When cesium rubidium bismuth bromide (Cs$_{2}$RbBi$_{2}$Br$_{9}$) in #150 is calculated with r2SCAN+rVV10 shifted to the HSE06 gap, the onset of direct absorption at 1 per μm is 3.29 eV, the calculated onset above band gap is 0.07 eV, the onset of direct absorption at 10 per μm is 3.57 eV, the direct absorption at 589 nm is 0.00 per μm and the efficiency of an ideal solar cell 0.5 μm thick by direct absorption is 2.2 %.

We ran r2SCAN+U+rVV10 shifted to the HSE06 gap on cesium yttrium iron chloride (CsYFe$_{2}$Cl$_{8}$) in #2 and found that its onset of direct absorption at 1 per μm is 3.97 eV, its calculated onset above band gap is 0.29 eV, its onset of direct absorption at 10 per μm is 5.03 eV, its direct absorption at 589 nm is 0.00 per μm and its efficiency of an ideal solar cell 0.5 μm thick by direct absorption is 0.1 %.